PBEsol (partly with r²SCAN force constants) + T-matrix and Boltzmann transport run on bixbyite In2O3, N_O center, charge -1, no free-carrier scattering, 1e20 defects/cm³ (remark: the same calculation in r2SCAN missed its lab check on dopants that give free carriers; the defect's scattering is probably a little low) finished: lattice thermal conductivity reduction at room temperature = 1.6 %, excess thermal resistivity at room temperature = 1.3 m K/kW